LiCu2O2 (Pnma), (001) surface by DFT (r2SCAN) => valence band maximum below the vacuum level 4.0 eV
rhombohedral Zn5SeS4 (R3m, #160) by r2SCAN+rVV10 => hydrogenic donor binding energy 35.9 meV, effective Bohr radius of a hydrogenic donor 23.2 angstrom, total (electronic + ionic) dielectric constant ε0 for screening of a point charge 8.6
cubic Lu3TlC (Pm-3m, #221) by DFT (r2SCAN) => compression modulus 94 GPa
rhombohedral Ba8La15LuO32 (R-3m, #166) by hybrid DFT (HSE06) => E_f -3.3 eV atom⁻¹